{"compound": "M-NbYO4", "system": "molybdenum on the yttrium site, on 1 of 4 sublattice sites", "method": "r2SCAN+rVV10", "ΔE_sub [eV]": 7.37}
{"compound": "ZrP2O6F2", "space_group": "P-3m1", "system": "two-dimensional crystal, layer count 2", "method": "vdW-DF2", "VBM depth below vacuum [eV]": 8.36}
{"compound": "Ru2SrBaO6", "space_group": "I-42m", "method": "r²SCAN", "near-Fermi-level density of states (DOS, window half-width ≈ 0.4 eV) [states/eV per atom]": 0.299, "spin polarization near E_F [%]": -67.09, "maximum local spin moment [Bohr magnetons]": 1.272}
{"compound": "chalcopyrite AgInS2", "space_group": "I-42d", "system": "O substituting for S, 1 in 16", "method": "HSE06", "unit cell dimension a [Å]": 5.885, "cell parameter along the c axis [Å]": 11.20, "average nearest-neighbor distance at the 4-coordinate dopant site [Å]": 2.313, "volumetric strain based on volume per atom [%]": -2.326}
{"compound": "FeHf6Ge2", "space_group": "P31m", "system": "neutral hafnium interstitial, 27-atom cell, μ_i = μ_i(pure element)", "method": "r2SCAN+SOC", "remark": "doubtful: it includes the strain energy of another functional's geometry", "formation energy E_f [eV]": 3.50}
{"compound": "PdNbHf", "system": "(100) slab, about 8 Å thick, orientation given in the ordered crystal's axes, with nickel in place of the outermost palladium", "method": "PBEsol", "work function φ [eV]": 3.67}
{"compound": "Ni2PtMo", "space_group": "Pnma", "method": "N12", "near-Fermi-level density of states (DOS, window half-width ≈ 0.4 eV) [states/eV per atom]": 0.821}
{"compound": "Co3Ru4Mo", "space_group": "Cmm2", "system": "neutral antisite ruthenium on the cobalt sublattice (site 2 of 2), 32-atom cell, μ_i = μ_i(pure element)", "method": "mBEEF", "remark": "doubtful: it includes the strain energy of another functional's geometry", "formation energy E_f [eV]": -0.49}
{"compound": "CoRh2Se6", "space_group": "C2/m", "system": "(110) facet, 14.3-Å-thick slab", "method": "PBEsol", "work function φ [eV]": 5.28}
{"compound": "InAl7As7Sb", "space_group": "Cm", "system": "Sn substituting for As (site 1 of 7), 1 in 21", "method": "r²SCAN", "unit cell dimension a [Å]": 13.64, "cell length b [Å]": 4.077, "cell parameter along the c axis [Å]": 14.33, "average nearest-neighbor distance at the 4-coordinate dopant site [Å]": 2.619, "volumetric strain based on volume per atom [%]": 1.198}
{"compound": "Bi2SrS4", "space_group": "R-3m", "system": "lead on the bismuth site, on 1 of 8 sublattice sites", "method": "r2SCAN+D3(BJ)", "total spin moment per cell [Bohr magnetons]": 1, "maximum local spin moment [Bohr magnetons]": 0.185}
{"compound": "Al8Cu3Ru", "space_group": "Pm-3m", "system": "neutral vacancy on the aluminum sublattice, 24-atom supercell", "method": "r²SCAN", "mean radial shift ⟨Δr⟩ of the defect's first neighbours (negative if inward) [Å]": -0.020, "maximum atomic displacement in the host lattice [Å]": 0.100}
{"compound": "Sr4FeSbO8", "space_group": "Cmmm", "method": "r²SCAN", "remark": "not the ground state", "unit cell dimension a [Å]": 5.603, "cell length b [Å]": 12.58, "cell parameter along the c axis [Å]": 5.600}
{"compound": "Bi4In8Se3S", "space_group": "C222", "method": "PET-OMat-S (machine-learned potential)", "formation enthalpy [eV atom⁻¹]": -0.19}
{"compound": "BiSeBr", "system": "two-dimensional crystal", "method": "HISS", "theoretical width of the largest electronic gap close to E_F [eV]": 2.468, "theoretical highest occupied to lowest unoccupied eigenvalue gap [eV]": 2.468}
{"compound": "GaInSb2", "space_group": "Pmc2_1", "method": "PBEsol", "remark": "without LO-TO splitting", "ω_max(Γ) [cm-1]": 209}
{"compound": "Mg2C3", "space_group": "C2/m", "system": "(100) facet, 14.0-Å-thick slab", "method": "r²SCAN", "VBM depth below vacuum [eV]": 4.06}
{"compound": "MnO", "space_group": "P-62m", "method": "PBEsol+DMFT", "largest lasting magnetic moment of any d shell in the paramagnetic regime [Bohr magnetons]": 4.817, "largest unscreened (instantaneous) d-shell local moment [Bohr magnetons]": 4.836}
{"compound": "K3H2F", "space_group": "Immm", "system": "oxygen on the fluorine site, on 1 of 5 sublattice sites", "method": "SevenNet-0 (machine-learned potential)", "ΔE_sub [eV]": 2.85}
{"compound": "GaMg2", "space_group": "P-62m", "system": "lithium on the magnesium site (next to 6 Ga and 6 Mg), on 1 of 24 sublattice sites", "method": "r²SCAN", "ΔE_sub [eV]": -0.45}
{"compound": "Mg3BN3", "space_group": "P4/mmm", "system": "indium on the boron site, on 1 of 8 sublattice sites", "method": "PBEsol", "ΔE_sub [eV]": 4.85}
{"compound": "W3MoN4", "space_group": "Pmn21", "system": "(110) surface, 8.1 Å film", "method": "HSE06", "theoretical E_g [eV]": 0.00}
{"compound": "AuPt2Te3", "space_group": "P-3m1", "system": "(0001) facet, 5.1-Å-thick slab", "method": "HSE06", "theoretical lowest direct band-gap energy E_dir [eV]": 0.779}
{"compound": "GaHf2N", "space_group": "R-3m", "system": "lead on the hafnium site, on 1 of 14 sublattice sites", "method": "r²SCAN", "near-Fermi-level density of states (DOS, window half-width ≈ 0.4 eV) [states/eV per atom]": 0.341}
{"compound": "NbKO3", "space_group": "R-3", "system": "(10-11) facet, 9.1-Å-thick slab", "method": "MS0", "electron affinity (EA) [eV]": 1.65}
{"compound": "GaZn4Au", "space_group": "P4/mmm", "method": "r²SCAN", "volume [Å^3/atom]": 15.5}
{"compound": "Sn2Nb", "space_group": "I4/mcm", "system": "(101) facet, 8.6-Å-thick slab", "method": "SCAN+rVV10", "remark": "doubtful: it includes the strain energy of another functional's geometry", "surface formation energy [J m⁻²]": 1.22}
{"compound": "Zn2IrSr", "space_group": "R3m", "system": "yttrium on the strontium site, on 1 of 8 sublattice sites", "method": "r2SCAN+SOC", "remark": "doubtful: it includes the strain energy of another functional's geometry", "ΔE_sub [eV]": -0.46}
{"compound": "Ta4SeS", "space_group": "Imma", "method": "rev-vdW-DF2", "volume [Å^3/atom]": 18.2}
{"compound": "CuPdHfSi2", "space_group": "I-4m2", "system": "(100) facet, 3.8-Å-thick slab", "method": "r2SCAN+D3(BJ)-ATM+SOC", "near-Fermi-level density of states (DOS, window half-width ≈ 0.2 eV) [states/eV per atom]": 0.500}
{"compound": "Co4Rh3Ru5", "space_group": "P3m1", "method": "PBEsol", "B_0 [GPa]": 287}
{"compound": "PdTiSi", "space_group": "Pnma", "system": "silver on the palladium site, on 1 of 8 sublattice sites", "method": "r2SCAN+D3(BJ)", "theoretical highest occupied to lowest unoccupied eigenvalue gap [eV]": 0.000}